DFT results

With transition-state theory on HSE06-D3(BJ)//r²SCAN+rVV10, we obtain for the reaction [CHO2]* + Mo(CO)6 → [CHO2]Mo(CO)5* + CO at a full inhibitor layer of HCOOH (bound by HCOOH + OH* → CHO2* + H2O; 4.5 per nm²) on amorphous Al2O3 with 7.2 OH per nm² (1.11 nm² cell, gas at 10 Pa) (remark: not checked against measurements; one patch of a glass that a learned potential made; the slab has a lower form; with estimated vibrations) an Arrhenius activation energy at 250 °C, relative to the adsorbed state of 1.36 eV, a log10 of the rate constant from the adsorbed state in s⁻¹ at 250 °C of -0.4, a log10(k_rev/s⁻¹) at 250 °C of 6.6 and a log10 of the reaction probability per surface collision at 250 °C of -11.7. Calculations on the reaction O-H* + Ru(EtCp)2 → O-Ru(EtCp)* + EtCpH (Ru(EtCp)2 = bis(ethylcyclopentadienyl)ruthenium) at a full inhibitor layer of methanesulfonic acid (bound by MeSO3H + OH* → CH3SO3* + H2O; 3.4 per nm²), less one molecule per cell, on amorphous SiO2 with 4.1 OH per nm² (1.45 nm² cell, gas at 10 Pa) with transition-state theory on r²SCAN+rVV10 (remark: not checked against measurements; from a constrained structure, not a true saddle; one patch of a glass that a learned potential made; the slab has a lower form; with estimated vibrations) yield an Arrhenius activation energy at 250 °C, relative to the adsorbed state of 2.92 eV, a log10(A / s⁻¹) for the reaction from the adsorbed state at 250 °C of 11.1, a log10 of the rate constant from the adsorbed state in s⁻¹ at 250 °C of -17.0, a log10(k_rev/s⁻¹) at 250 °C of 3.9 and a log10 of the reaction probability per surface collision at 250 °C of -28.0. With transition-state theory on HSE06-D3(BJ)//r²SCAN+rVV10, we obtain for the reaction N-H* + HfCl4 → N-HfCl3* + HCl at a full inhibitor layer of butanoic acid (bound by nPrCOOH + NH2* → C4H7O2* + NH3; 4.3 per nm²), less one molecule per cell, on amorphous Si3N4 with 4.3 NH2 and 4.3 NH per nm² (1.16 nm² cell, gas at 10 Pa) (remark: not checked against measurements; its edge-sharing tetrahedra may be unusually reactive; one patch of a glass that a learned potential made; the slab has a lower form; with estimated vibrations) an Arrhenius activation energy at 250 °C, relative to the adsorbed state of 1.70 eV, a log10 of the rate constant from the adsorbed state in s⁻¹ at 250 °C of -3.3, a log10(k_rev/s⁻¹) at 250 °C of 7.6 and a log10 of the reaction probability per surface collision at 250 °C of -5.5. Calculations on the reaction OH* + BuCCH → C6H9* + H2O (BuCCH = 1-hexyne) on a-HfO2 slab with 6.7 surface OH per nm² (1.19 nm² slab cell, gas phase at 10 Pa) with transition-state theory on r²SCAN+rVV10 (remark: this method missed its lab check on sticking probabilities; one patch of a glass that a learned potential made) yield an Arrhenius activation energy at 250 °C, relative to the adsorbed state of 0.92 eV, a log10(A / s⁻¹) for the reaction from the adsorbed state at 250 °C of 12.3, a log10 of the rate constant from the adsorbed state in s⁻¹ at 250 °C of 3.4, a log10(k_rev/s⁻¹) at 250 °C of 10.7 and a log10 of the reaction probability per surface collision at 250 °C of -7.3. With transition-state theory on rev-vdW-DF2//r²SCAN+rVV10, we obtain for the reaction Hf(NMe2)4 → C8H23HfN4* + H* (by C-H scission; Hf(NMe2)4 = tetrakis(dimethylamido)hafnium) at a full inhibitor layer of iodoethane (bound by EtI → C2H4* + I* + ½ H2; 2.5 per nm²) on clean Ru(0001) surface (1.57 nm² slab cell, gas phase at 10 Pa) (remark: not checked against measurements; with estimated vibrations) an Arrhenius activation energy at 250 °C, relative to the adsorbed state of 0.62 eV, a log10 of the rate constant from the adsorbed state in s⁻¹ at 250 °C of 2.7, a log10(k_rev/s⁻¹) at 250 °C of 10.8 and a log10 of the reaction probability per surface collision at 250 °C of -9.7. With transition-state theory on optB88-vdW//r²SCAN+rVV10, we obtain for the reaction Mo(MeCp)(CO)2(NO) → O* + C8H7MoNO2* (Mo(MeCp)(CO)2(NO) = dicarbonyl(methylcyclopentadienyl)(nitrosyl)molybdenum) on clean Cu(111) surface (0.88 nm² slab cell, gas phase at 10 Pa) (remark: r2SCAN+rVV10 missed its lab check on sticking probabilities; with estimated vibrations) an Arrhenius activation energy at 250 °C, relative to the adsorbed state of 0.75 eV, a log10 of the rate constant from the adsorbed state in s⁻¹ at 250 °C of 5.2, a log10(k_rev/s⁻¹) at 250 °C of -3.1 and a log10 of the reaction probability per surface collision at 250 °C of -5.9. Calculations on the reaction Ru(tmm)(CO)3 → Ru(tmm)(CO)2* + CO* (Ru(tmm)(CO)3 = tricarbonyl(trimethylenemethane)ruthenium) at a full inhibitor layer of benzenethiol (bound by PhSH → C6H5S* + ½ H2; 2.8 per nm²), less one molecule per cell, on bare TiN(100) (1.78 nm² cell, gas at 10 Pa) with transition-state theory on r²SCAN+rVV10 (remark: not checked against measurements; a spectator ligand has slipped on or left its metal; an unconfirmed saddle; its electronic state is in doubt; with estimated vibrations) yield an Arrhenius activation energy at 250 °C, relative to the adsorbed state of 1.57 eV, a log10(A / s⁻¹) for the reaction from the adsorbed state at 250 °C of 13.1, a log10 of the rate constant from the adsorbed state in s⁻¹ at 250 °C of -2.0 and a log10(forward TOF / s⁻¹) at 250 °C, without the back reaction of -7.1. With transition-state theory on optB88-vdW//r²SCAN+rVV10, we obtain for the reaction [C6H17NSi2]H* + Hf(NMe2)4 → [C6H17NSi2]Hf(NMe2)3* + HNMe2 (Hf(NMe2)4 = tetrakis(dimethylamido)hafnium) at a full inhibitor layer of hexamethyldisilazane (bound by SiMe3(NHSiMe3) → Si2C6H18N* + ½ H2; 2.0 per nm²) on bare W(110) (1.48 nm² cell, gas at 10 Pa) (remark: not checked against measurements; with estimated vibrations) an Arrhenius activation energy at 250 °C, relative to the adsorbed state of 0.56 eV, a log10 of the rate constant from the adsorbed state in s⁻¹ at 250 °C of 3.1, a log10(k_rev/s⁻¹) at 250 °C of 4.7 and a log10 of the reaction probability per surface collision at 250 °C of -9.4.